First-principles data

| Compound | Symmetry | Case | Theory | Remark | Result | measured |
|---|---|---|---|---|---|---|
| Nb2Ru | P-3m1 | at 4 GPa | MS0 | - | calculated band gap 0.0 eV | - |
| BaPdGeSi2 | I4mm | - | r2SCAN | - | a 4.457 Å; unit-cell parameter c 10.39 Å; density ρ 5.997 g/cm^3; mean nearest-neighbor separation 2.673 Å | - |
| Cs$_2$PbH$_4$ | I4/mmm, No. 139 | - | vdW-DF2 | - | bulk modulus 17 GPa | - |
| FePd$_2$Al$_3$ | P$\bar{3}$m1, No. 164 | - | MACE-MPA-0 (machine-learned potential) | not the ground state | enthalpy of formation -0.7 eV per atom | - |
| LaGa2Si2 | P-3m1 | - | HSE06 | - | D(E) averaged from about 0.2 eV below to about 0.2 eV above E$_F$ 0.293 states/eV per atom | - |
| CaNi3ZnAl | P2/m | - | vdW-DF | - | calculated band gap 0.0 eV | - |
| LaSc$_3$GaN$_5$ | R3m, No. 160 | - | PBEsol | doubtful: the gap is so narrow that the bands may be crossed or inverted | calculated band gap 0.0 eV | - |
| TaMoGa | I4mm | - | rSCAN | - | mean atomic volume 16 Å^3/atom | - |
| RbMgAuSe2 | Cmme | - | PBEsol | - | modulus of rigidity (Hill average) 7.35 GPa; Young's modulus (Voigt–Reuss–Hill average) 19.84 GPa; isotropic Poisson ratio (VRH) 0.350; speed of sound (longitudinal, polycrystalline) 2.381 km/s; polycrystalline transverse sound velocity 1.143 km/s | - |
| wolframite nickel tungsten oxide | - | +1.5% biaxial strain in (010), no Poisson relaxation | LDA+U | not the ground state | calculated band gap 2.3 eV | unstrained NiWO4 (wolframite, P2/c): band gap = 2.97 eV |
| ordered Cd$_{0.25}$Hg$_{0.25}$Zn$_{0.5}$S | P$\bar{4}$2m, No. 111 | - | Hartree-Fock+SOC | - | mean atomic volume 25 Å^3/atom | - |
| ScGaF6 | Fm-3m | - | PET-MAD-S 1.6 (machine-learned potential) | - | mean atomic volume 15 Å^3/atom | - |
| SrPdCuGe2 | I-4m2 | at 12 GPa | SG4 | - | mean atomic volume 17 Å^3/atom | - |
| tetragonal zircon bismuth vanadium tetraoxide | - | +3% axial strain in the [001] direction | r2SCAN50 | - | calculated lowest direct bandgap 6.599 eV | - |
| VNb$_3$ | Fm$\bar{3}$m, No. 225 | fixed TiNb$_3$ cell | PBEsol | - | calculated band gap 0.0 eV | - |
| Ba3SrTa2O9 | P-3m1 | +2.4% biaxial strain in the (10-10) plane, other dimensions held | HISS | - | softest optical mode frequency at q = 0 (negative if unstable) -78.71 1/cm | - |